With r²SCAN, we obtain for a Ga vacancy near the interface of Al2O3 on GaN(0001) (4.2 Å into the GaN from interface 2, the N face, (000-1), of GaN against Al2O3, at a site bonded to 4 N) (remark: one site in one model; the same calculation in HSE06 missed its lab check) an E(0/-1) − EV, with EV of GaN of 0.97 eV, an E(-1/-2) − EV, with EV of GaN of 1.33 eV and an E(-2/-3) − EV, with EV of GaN of 1.73 eV.